DFT results

Formula	System	Method	Remark	Bulk-to-segregation-site energy difference for the solute, substitutional in bulk RuAl as reference (negative = exothermic segregation) [eV]
P substituting for Al at the Σ5 (310)[001] symmetric tilt grain boundary in RuAl with the CsCl structure	solute swapped for an Al atom 2.0 Å from the plane of the boundary, one per 0.84 nm² of boundary area	r²SCAN	not checked against measurements	-0.19